r²SCAN+rVV10 predicts that the reaction Si3H8 → SiH2(SiH3)* + SiH3* (opening one of the surface's Si-O bonds) on amorphous SiO2 dried to 1.4 free OH per nm², with strained Si atoms exposed (cell footprint 1.45 nm²) (remark: one patch of a glass that a learned potential made; the slab has a lower form) has a dTS(Si–O) of the bond formed in the reaction of 2.20 Å, a Si-Si separation at the saddle point (bond formed in the reaction) of 2.61 Å, a Si-Si separation in the transition state, bond broken in the reaction of 2.56 Å, a dTS(O–Si) of the bond cleaved in the reaction of 1.78 Å and a lower bound on ν_imag of the transition state of 202 cm⁻¹.